Computed values

## chalcopyrite copper gallium telluride (space group I-42d)
r2SCAN results
magnetic moment: 0.00 μB/atom

## ScCuIn2 intermetallic (space group I4/mmm)
r2SCAN+rVV10 results
magnetic moment: 0.00 μB/atom

## MnZnGeO4 (space group Pnma)
HSE06 results
magnetic moment: 0.00 μB/atom

## BaPdGe2 (barium palladium germanide) (space group Cmcm)
r2SCAN+rVV10 results
magnetic moment: 0.00 μB/atom

## NdIrBr (neodymium iridium bromide) (space group R-3m)
rev-vdW-DF2 results
remark: 4f moments left out
magnetic moment: 0.00 μB/atom

## Ga27As26N (space group P1)
r2SCAN results
magnetic moment: 0.00 μB/atom

## Cs2SrF4 (cesium strontium fluoride) (space group I4/mmm)
r2SCAN results
magnetic moment: 0.00 μB/atom

## ordered Mg1.875Hg0.125GaPN4 (space group P1)
r2SCANh results
magnetic moment: 0.00 μB/atom